Calculated properties

- initially bare amorphous InGaZnO₄ slab with 6.0 O/nm² removed and 2 F added in place of each, A = 1.16 nm² per surface cell: r2SCAN+rVV10 (remark: one patch of a glass that a learned potential made) shift of the vacuum level from the unmodified surface (against the potential deep in the slab) 0.29 eV
- Al/Pt-terminated B20 PtAl(100) with a flat, clean surface, cut with its top layer 0.92 Å above the next (Al/Pt) layer, termination variant 1, primitive surface cell: PBEsol with spin–orbit coupling + Boltzmann transport (remark: the same calculation in r2SCAN missed its lab check on pure metals; leaves out conduction by topological surface states) diffuseness 1 - p of electron scattering (share of drift momentum lost, 0 if specular) 0.363, added resistivity times thickness per surface of a thick film (averaged over current directions) 24.71 μΩ cm nm, added resistivity times thickness per surface of a thick film (current along the less resistive of two perpendicular surface axes) 23.40 μΩ cm nm, added resistivity times thickness per surface of a thick film (current along the more resistive of two perpendicular surface axes) 26.04 μΩ cm nm, diffuseness 1 - p of electron scattering (share of drift momentum lost, 0 if specular) (before relaxation) 0.341, added resistivity times thickness per surface of a thick film (if it were fully diffuse) 68.01 μΩ cm nm
- gaseous EtOH, name: ethanol: r2SCAN-D4//ωB97X-D3(BJ) (remark: this method's mean absolute error is over its lab check's limit) vertical ionization energy 10.29 eV
- cubic indium oxide, In-site Nb, charge +2, on the In site with 6 O at 2.13 to 2.23 Å, atom: O with 1 Nb at 1.96 Å and 3 In at 2.27 to 2.37 Å, 2.0 Å from the defect: HSE06 ΔSCF on r2SCAN geometries (remark: such values missed their lab check) core-level O 1s binding-energy shift (relative to the perfect crystal) 1.25 eV
- gas-phase dissociative ionization e⁻ + Zn(OH)(iPr-amd) → Zn(iPr-amd)⁺ + OH + 2 e⁻, iPr-amd: N,N'-diisopropylacetamidinato: B2GP-PLYP-D3(BJ)//ωB97X-D3(BJ) (remark: not checked against measurements) thermochemical threshold energy at 0 K 10.59 eV
- SiFI2 adsorbed on Si-terminated tetragonal WSi2(112): RPBE//rev-vdW-DF2 (remark: the same calculation in rev-vdW-DF2 missed its lab check; the surface itself rearranges; some starts fell apart, so it may be short-lived) formation energy (against HF(g), SiH4(g), HI(g) and H2(g)) -2.74 eV
- C6H6 adsorbed on Ru/Si-terminated CsCl-type RuSi(110): detailed balance with unit sticking on optB88-vdW//rev-vdW-DF2 (remark: the same calculation in rev-vdW-DF2 missed its lab check on binding energies) log10 of the desorption rate constant in s⁻¹ (200 °C) 10.4, log10 of the desorption rate constant in s⁻¹ (300 °C) 11.5, log10 of the desorption rate constant in s⁻¹ (400 °C) 12.2
- N on O's site in amorphous Ga-Zn oxide (Ga:Zn = 1:2), at an O site originally bonded to Ga at 1.92 Å, Zn at 1.96 Å, Zn at 1.99 Å, Zn at 2.09 Å, Fermi level at the conduction band minimum, against ½N2 and ½O2: DFT (r2SCAN) (remark: a learned potential made the glass; not checked against measurements, and a related check on crystals missed; a single hole may be bound too weakly; one site in one model) formation energy (charge 0) 4.34 eV